[scalar-relativistic r2SCAN] an isolated pair of neutral Ga and Hf atoms, lowest electronic state found, positive if the Hf end is positive: dipole moment with the atoms 1.4 Å apart = 2.80 D, dipole moment with the atoms 1.5 Å apart = 2.70 D, dipole moment with the atoms 1.6 Å apart = 2.57 D, dipole moment with the atoms 1.8 Å apart = 2.38 D, dipole moment with the atoms 2 Å apart = 0.95 D, dipole moment with the atoms 2.2 Å apart = 1.15 D
[PBE0-D3(BJ)] gaseous InHCl2: magnitude of the dipole moment = 2.55 D, E_HOMO = -8.94 eV, theoretical HOMO–LUMO gap = 6.95 eV, zero-point energy (ZPE) = 21.4 kJ/mol, standard-state entropy at 298 K = 312 J/(mol K), harmonic frequency of the mode with the highest IR intensity = 360 cm^-1
[scalar-relativistic r2SCAN] pair of neutral Nb and Hg atoms in vacuum, lowest electronic state found, positive if the Hg end is positive: dipole moment with the atoms 0.8 Å apart = -5.05 D, dipole moment with the atoms 0.9 Å apart = -0.30 D, dipole moment with the atoms 1 Å apart = -0.34 D, dipole moment with the atoms 1.1 Å apart = -0.63 D, dipole moment with the atoms 1.2 Å apart = -1.12 D, dipole moment with the atoms 1.3 Å apart = -1.68 D
[scalar-relativistic r2SCAN] an isolated pair of neutral Cl and Ti atoms, lowest electronic state found, positive if the Ti end is positive: dipole moment with the atoms 0.5 Å apart = 3.40 D, dipole moment with the atoms 0.6 Å apart = 0.83 D, dipole moment with the atoms 0.7 Å apart = 0.81 D, dipole moment with the atoms 0.8 Å apart = 1.57 D, dipole moment with the atoms 0.9 Å apart = 1.71 D, dipole moment with the atoms 1 Å apart = 1.51 D
[scalar-relativistic r2SCAN] an isolated pair of neutral H and Na atoms, lowest electronic state found, positive if the Na end is positive: dipole moment with the atoms 0.25 Å apart = 1.54 D, dipole moment with the atoms 0.3 Å apart = 1.57 D, dipole moment with the atoms 0.35 Å apart = 1.59 D, dipole moment with the atoms 0.4 Å apart = 1.62 D, dipole moment with the atoms 0.45 Å apart = 1.68 D, dipole moment with the atoms 0.5 Å apart = 1.79 D
[PBE0-D3(BJ)] gaseous SnF4(C2H4): magnitude of the dipole moment = 4.24 D, E_HOMO = -9.58 eV, theoretical HOMO–LUMO gap = 6.75 eV, zero-point energy (ZPE) = 161.4 kJ/mol, standard-state entropy at 298 K = 422 J/(mol K), harmonic frequency of the mode with the highest IR intensity = 660 cm^-1
[ωB97M-V without VV10//ωB97X-D3(BJ)] gaseous Mg(OH), name: hydroxomagnesium: magnitude of the dipole moment = 1.49 D
[scalar-relativistic r2SCAN] pair of neutral Kr and Cs atoms in vacuum, lowest electronic state found, positive if the Cs end is positive: dipole moment with the atoms 2.2 Å apart = 0.20 D, dipole moment with the atoms 2.4 Å apart = -0.12 D, dipole moment with the atoms 2.6 Å apart = -0.61 D, dipole moment with the atoms 2.8 Å apart = -1.05 D, dipole moment with the atoms 3 Å apart = -1.36 D, dipole moment with the atoms 3.25 Å apart = -1.57 D